I4/mmm In(101) on Pm-3m LuPd(110) by r2SCAN+rVV10 => ideal work of separation 1.82 J/m2, shortest film–substrate distance 2.69 Å, contact potential 0.401 eV
cubic Al(100)/monoclinic Y2Si2O7(110) by r2SCAN+rVV10 => shortest film–substrate distance 1.89 Å, interfacial dipole 1.49 eV
Ga2Si2O7 (C2/m) by r2SCAN => computed E_gap 4.56 eV
film of Bi(0001) on TiC(110) by r2SCAN+rVV10 => interfacial distance 1.89 Å
film of Sb(0001) on HfSiO4(101) by r2SCAN+rVV10 => interfacial distance 2.73 Å
rhombohedral LiPb(11-20) on top of trigonal CaI2(0001) by r2SCAN+rVV10 with HSE06 band edges (remark: this method failed a lab check: a barrier's change between two metals on one substrate) => electron barrier height 0.899 eV, hole barrier height 3.38 eV
tetragonal Sn(100) on top of orthorhombic LaLuO3(100) by r2SCAN+rVV10 with HSE06 band edges (remark: this method failed a lab check: a barrier's change between two metals on one substrate) => electron barrier height 2.99 eV, hole barrier height 3.56 eV
cubic GaAs(110)/cubic Ca3BiN(110) by r2SCAN+rVV10 => ideal work of separation 0.615 J/m2, shortest film–substrate distance 2.89 Å, interfacial dipole 1.92 eV
cubic AlSb(110)/cubic LiBr(110) interface, lattice match 2 by r2SCAN+rVV10 with HSE06 band edges => valence band lineup (AlSb measured from LiBr) 3.23 eV, conduction band lineup (AlSb measured from LiBr) -1.35 eV
cubic YP(100) on top of orthorhombic Sb2Se3(100) by r2SCAN+rVV10 with HSE06 band edges (remark: this method failed a lab check: a barrier's change between two metals on one substrate) => electron barrier height 0.290 eV, hole barrier height 1.05 eV
tetragonal Mn2Au(110)/rhombohedral GaGeTe(0001) by r2SCAN+rVV10 (remark: this method failed a lab check: work of separation) => ideal work of separation 0.627 J/m2
ZrSe2/MoTeS van der Waals heterostructure by r2SCAN+rVV10 with HSE06 band edges (remark: this method failed a lab check: barrier for holes) => valence band lineup (MoTeS measured from ZrSe2) -0.246 eV